Simulation summary

With r2SCAN+rVV10, we obtain for Bi2RhMg2 in #141 an average interband dielectric loss factor ε″ over the 800–2500 nm band of 41.
Calculations on TlLa3 in #221 with r²SCAN yield a shear modulus of 22.1 GPa, a Young's modulus of 55.1 GPa, a Poisson coefficient of 0.25, a ρ_calc of 7.88 g cm⁻³, a bulk modulus of 36.5 GPa and an AU of 0.14.
With r2SCAN+U, we obtain for V2Mn3Co3O16 in #1 an effective density of states in the valence band at 300 K of 5.3e+20 cm^-3, an energy separation to the next valence band of the same spin of 0.03 eV and an energy distance to the opposite-spin VBM of 0.13 eV.
With r²SCAN, we obtain for TlCuTiF6 in P-31c an atomic volume of 17.1 Å³/atom.
With r2SCAN+rVV10, we obtain for La6Ge2AsSe3 in #12 an intraband plasma frequency of 2.67 eV, a r.m.s. Fermi speed of 5.94 ×10⁵ m/s, a ρ0λ product of 41.8 ×10⁻¹⁶ Ω m², an ωp,min of 2.39 eV, an ωp,max of 2.85 eV and a resistivity × MFP along the best axis of 37.0 ×10⁻¹⁶ Ω m².
Calculations on Hf5Sc3As8 in #166 with r²SCAN yield a real permittivity ε′ at 633 nm of 5.0 and an imaginary permittivity ε″ at 633 nm of 8.6.
With r²SCAN, we obtain for Ca2Ge(PO4)2·2H2O in P-1 a mean atoms-in-molecules (AIM) basin volume for Ca of 11.9 Å3, a mean atoms-in-molecules (AIM) basin volume for Ge of 14.5 Å3, a mean atoms-in-molecules (AIM) basin volume for H of 1.5 Å3, a mean atoms-in-molecules (AIM) basin volume for P of 2.8 Å3 and a mean atoms-in-molecules (AIM) basin volume for O of 15.1 Å3.
With r²SCAN, we obtain for Al2Ir2NiCrV2 in #115 a NN V–Cr separation of 2.53 angstrom, a NN V–Ir separation of 2.53 angstrom, a NN Ir–Al separation of 2.54 angstrom and a NN Ni–Al separation of 2.54 angstrom.
With r2SCAN+rVV10 shifted to the HSE06 gap, we obtain for K2ZnCl4 (potassium tetrachlorozincate) in #33 an E_onset (direct absorption, α = 1/μm) of 6.04 eV, a calculated onset–gap separation (E_onset − E_gap) of 0.08 eV, an E_onset (direct absorption, α = 10/μm) of 6.78 eV, a direct-transition absorption coefficient α(589 nm) of 0.00 per μm and an ideal PCE at 0.5 μm absorber thickness (direct transitions only) of 0.0 %.
Calculations on SnTi4Hf in #191 with r²SCAN yield a 5d-projected local density of states at the Fermi level per eV per hafnium atom of 0.29, a 3d-projected local density of states at the Fermi level per eV per titanium atom of 0.39, a 5s-projected local density of states at the Fermi level per eV per tin atom of 0.001 and a 5p-projected local density of states at the Fermi level per eV per tin atom of 0.055.
With r²SCAN, we obtain for TaAu4 in I4/mmm an average Bader charge of Ta of 1.24 e and an average Bader charge of Au of -0.31 e.
Calculations on bilayer manganite Mn2LaCa2O7 with HSE yield a maximum absolute local magnetic moment on Mn (atomic-sphere integration) of 3.00 μB.